First-principles data

Crystal, Symmetry, Theory, Lightness (L*), CIELAB a*, b* value, Colour coordinate C* (CIELAB)
Zr6GaP2, P-62m, DFT-r2SCAN, 80, -2, 17, 17
Sr3NiGa10, Pmmm, DFT-r2SCAN, 78, 0.00, 1, 1
LaGe3, Cmcm, DFT-r2SCAN, 80, 0.00, 6, 6
Mg2In, Immm, DFT-r2SCAN, 94, -1, -1, 1
La4Cu2Ag5, P2/m, DFT-r2SCAN, 78, 2, 6, 7
Sc5WRu6, Cmmm, DFT-r2SCAN, 77, 0.00, 1, 1
TmAu3Al7, R-3c, DFT-r2SCAN, 81, 0.00, 0.00, 0.00
LaHfTiIr2, I-4m2, DFT-r2SCAN, 75, 3, 6, 6